First-principles data

Crystal & Symmetry & Method & Result \\
\hline
Ca2La3Pd2 & C2/m, No. 12 & r2SCAN & Pd quadrupolar coupling constant CQ (absolute value) 121 MHz; Pd NQR frequency ν_NQR (highest line) 34.6 MHz \\
Zr2PdZn2 & C2/m & r2SCAN & reflectivity (450 nm) 50 %; reflectivity (550 nm) 55 %; reflectivity (633 nm) 58 %; reflectivity (650 nm) 59 % \\